Computed values

P atom migration along the coincidence-matched Cu(111)/TiN(111) heterointerface with N-terminated TiN (surface cell ratio 4:3, misorientation 30°, ε1 = -2.4% and ε2 = -2.4% in TiN) was studied in RPBE (remark: the same calculation in r2SCAN missed its lab check; an idealized interface), where its energy of substitutional P relative to the lowest-energy P configuration there equals 0.00 eV, its relative energy of the substitutional P–vacancy pair on Cu sites, referenced to the most stable P state there equals 0.06 eV and its interstitial or interstitialcy P defect energy, with the most stable P state there as zero equals 1.52 eV.